Ge$_3$Si$_5$ (Cm), neutral germanium vacancy defect (VGe) (site 3 of 3), in the germanium-rich limit, using a cell of 32 atoms / PBE / energy of formation 3.42 eV
CdMg$_3$ZnO$_5$ (Cm) / PBE / mean nearest-neighbour (NN) distance of zinc for a coordination number of 4 2.018 Å / mean nearest-neighbour (NN) distance of magnesium for a coordination number of 4 1.996 Å
skutterudite rhodium triantimonide, lead replacing antimony (PbSb), 8.33% Pb-doped / r²SCAN / unit-cell parameter a 9.346 Å / average distance from the dopant site to its 4 nearest neighbors 2.853 Å / per-atom volume change ΔV/V$_0$ 1.097 %
TaNbN$_2$ (Imm2), (100) surface, 5.9 Å slab / PBE / D(E) averaged from about 0.2 eV below to about 0.2 eV above E$_F$ 0.538 states/eV per atom